Computed values

crystal	space group	method	elastic constant C44 [GPa]	Poisson's ratio (Hill average)	longitudinal speed of sound in a polycrystal [km/s]	transverse speed of sound in a polycrystal [km/s]	elastic Debye temperature [K]
Cr5Re2	I4/mmm	PET-OMat-S (machine-learned potential)	108.7	0.309	5.805	3.049	436.5